Simulation summary

With HISS+SOC, we obtain for the monoclinic ZrTl4Te4 (110) surface (C2/m) (4.0-Å-thick slab) a computed smallest direct gap of 1.287 eV.